## Cs₂TlVSe₄ [#121]
r²SCAN+SOC results
remark: doubtful
directional harmonic mean hole mass ⟨1/m_h*⟩⁻¹: 1.608 m0

## Y₂Cu₃GaGe₄ [#115], neutral germanium antisite on the copper site (4-fold site), simulation box of 30 atoms
HSE12s results
density of states N(E) averaged over approximately E_F ± 0.4 eV: 0.251 states/eV per atom

## CsK₂Br₃ [#164], selenium on the bromine site (next to 6 K), site fraction 1/12
HSE results
remark: doubtful
maximum spin magnetic moment on a single atom: 0.834 μ_B

## Sr₂SnO₄ [#64], arsenic on the oxygen site (4-fold site), site fraction 1/16
vdW-DF-C09 results
remark: doubtful
total magnetic moment per cell: 0.333 μ_B
maximum spin magnetic moment on a single atom: 0.095 μ_B

## (110) Co₂Cu₅ surface [#139], 8.8 Å thick
r²SCAN+rVV10 results
electron work function: 4.55 eV

## Lu₂Te₃ [#70]
GGA-PBEsol results
theoretical energy gap: 0.26 eV

## (112̄0) CoPtNiAl surface [#160], 6.7 Å thick
GGA-PBEsol results
electron work function: 4.72 eV

## AgC₂N₃ [#62], tellurium on the silver site, site fraction 1/8
DFT-LDA results
remark: doubtful
total magnetic moment per cell: 0.989 μ_B

## TiAlV₂C₄ [#2], neutral vacant aluminum site, 32-atom host supercell, chemical potentials taken from the elemental phases
SevenNet-0 (machine-learned potential) results
defect formation energy: 3.53 eV

## ordered Ta₁.₅Nb₀.₅O₃ [#2]
HSE results
mass per unit volume: 8.960 g cm⁻³
mean NN distance: 2.016 Å
a: 6.695 Å
unit-cell edge length b: 6.707 Å
cell parameter along the c axis: 6.716 Å
avg. distance from Nb to its 5 NNs: 2.181 Å

## Tl₂SeCl₂Br₄ [#87], neutral vacant selenium site, simulation box of 36 atoms
GGA-PBEsol results
remark: doubtful: the cell's symmetry or starting geometry may have kept it from a lower structure
mean radial shift ⟨Δr⟩ of the defect's first neighbours (negative if inward): 0.082 Å
largest atomic shift in the host crystal: 0.953 Å

## Zr2N2O [C2/m], neutral N vacancy (5-fold site), 30-atom cell, from the pure elements
r²SCAN results
defect formation energy: 4.01 eV

## ordered K₀.₅Na₀.₅GeAs, (112̄0)-oriented film, ca. 8 Å thick, outermost sodium exchanged for indium
GGA-PBEsol results
mean NN distance: 2.669 Å
thickness excluding van der Waals radii: 7.302 Å
distance from a substituted site to the nearest host atom in the film: 2.770 Å

## Ag2AsSe3 [Imm2], (100) surface, 9.1 Å film
r²SCAN+SOC results
remark: doubtful: it includes the strain energy of another functional's geometry
specific surface energy: 0.17 J m⁻²

## CsCl-type CoSi [Pm-3m], W substituting for Co, 12.5% W
r²SCAN results
a: 2.802 Å
average distance from the impurity site to the 8 nearest atoms: 2.472 Å
relative change in volume per atom: 4.372 %

## Ca₂SnO₄ [#55], arsenic on the tin site, site fraction 1/4
DFT-LDA results
remark: doubtful: it includes the strain energy of another functional's geometry
substitutional energy: 2.50 eV

## Te₂O₃F₂ [#2]
HISS+SOC results
theoretical energy gap: 5.38 eV

## Li3PS2O2 [Fmm2]
GGA-PBEsol results
average distance between each S atom and its closest neighbour: 2.042 Å

## (112̄0) BaCuZn₂ surface [#166], 8.5 Å thick
r²SCAN results
mean NN distance: 2.694 Å
separation of the film's two opposite outermost atomic planes: 7.423 Å
closest atom–atom distance: 2.442 Å

## Ca₂AgIn₈ [#123], neutral vacant indium site (site 1 of 3), 33-atom host supercell, chemical potentials taken from the elemental phases
SevenNet-0 (machine-learned potential) results
defect formation energy: 0.60 eV

## 1T-NbS₂, selenium on the sulfur site, 12.5% Se-doped
vdW-DF-C09 results
density of states N(E) averaged over approximately E_F ± 0.4 eV: 0.515 states/eV per atom

## Ti2V3Fe [R-3m], neutral Ti vacancy, 24-atom cell
HSE results
density of states N(E) averaged over approximately E_F ± 0.4 eV: 0.732 states/eV per atom

## (010) FeSb₂ surface [#58], 9.7 Å thick
GGA-PBEsol results
specific surface energy: 1.21 J m⁻²

## (001) Hf₂CrN₃ surface [#71], 9.2 Å thick
PBEsol+SOC results
remark: doubtful: it includes the strain energy of another functional's geometry
specific surface energy: 3.06 J m⁻²

## Ca5ZnO6 [C2/m]
DFT-LDA results
theoretical energy gap: 3.40 eV

## Cu2Sb-type MnAlGe [P4/nmm], V substituting for Mn, 1 in 8
HSE results
remark: doubtful: it includes the strain energy of another functional's geometry
substitutional energy: -1.00 eV

## ordered GeSe₀.₅Te₀.₅ [#160]
GGA-PBEsol results
formation enthalpy: -0.17 eV per atom

## Ba₂AuN [#166]
HSE results
volume: 28.6 A^3/atom

## Zr5GeN8 [I-4]
TM results
remark: doubtful: the cell and its end members may not have kept one structure
formation energy referenced to the I4̄3d phases of Zr₃N₄ and Ge₃N₄: 156.7 meV atom⁻¹

## (110) MnRhSb surface [#216], 6.4 Å thick
HSE results
theoretical energy gap: 0.00 eV

## Ga2Al3As3Sb2 [Imm2]
r²SCAN results
theoretical widest band gap in the vicinity of the Fermi level: 1.104 eV
theoretical HOMO-LUMO gap: 1.104 eV

## (100) ordered Sr₀.₅Ca₀.₅Si₂ surface [#119], 8.6 Å thick
r²SCAN+SOC results
remark: doubtful: it includes the strain energy of another functional's geometry
specific surface energy: 0.84 J m⁻²